DFT results

Crystal & Symmetry & Theory & Remark & Maximum zone-center phonon frequency (no LO-TO splitting) [cm^-1] \\
\hline
RbRhSe2 & R3m & PET-MAD-S 1.6+D3(BJ) (machine-learned potential) & without LO-TO splitting & 222 \\